Calculated properties

At the HSE06+D3(BJ) level, the point defect B(Ge) in orthorhombic CuGeO₃ (1 out of 8) (remark: not the ground state; doubtful: it includes the strain energy of another functional's geometry) shows a substitution energy E_sub of 0.68 eV.
At the r²SCAN level, a neutral Co vacancy in Ru2CoNi2Al3 (R3m) (32-atom cell) shows a density of states within about 0.4 eV of the Fermi energy of 0.465 states/eV per atom, a near-EF spin polarization of -33.10 %, a total spin moment ms of the cell of 10.29 Bohr magnetons and a largest on-site spin moment of 2.230 Bohr magnetons.
According to HSE, Mo substituting for Al (site 3 of 3) in WAl5 (P6322) (1 in 30) has a density of states within about 0.4 eV of the Fermi energy of 0.215 states/eV per atom.
According to r²SCAN+rVV10, SnCuPd₂ (P4/mmm) has a density of states within about 0.4 eV of the Fermi energy of 0.388 states/eV per atom.